Simulation summary

formula, symmetry, system, functional, result
Ga2SSe2, "Imm2, no. 44", -, HSE06, formation energy -0.7 eV/atom
Cs2TiF6, Fm-3m, -, r2SCAN+rVV10, formation energy -3.6 eV/atom
ordered PbI0.5BrCl0.5, "Pmc21, no. 26", -, r2SCAN+rVV10, "DOS effective mass of electrons mde 0.94 m_0; m*e along the lightest axis 0.50 m_0; electron effective mass in the heaviest direction 0.72 m_0; energy of the next band above the CBM at the same k-point, relative to the CBM 0.13 eV; DOS effective mass md* for holes 3.19 m_0; mh* along the lightest direction 0.69 m_0"
Li2O5Si2, "Ccc2, no. 37", temperature: 300, Boltzmann equation in r2SCAN, r²SCAN-calculated mean κph at 300 K 8.57 W/m-K; r2SCAN BTE phonon thermal conductivity κph in the direction of poorest heat conduction at 300 K 6.90 W/m-K; anisotropy factor κ_lat(max)/κ_lat(min) at T = 300 K from the BTE with the r2SCAN meta-GGA 1.49; mean fractional phonon linewidth ⟨Γ/ω⟩ at T = 300 K from r²SCAN 1.6 %; off-diagonal share of the lattice thermal conductivity at 300 K from r2SCAN Boltzmann transport 7 %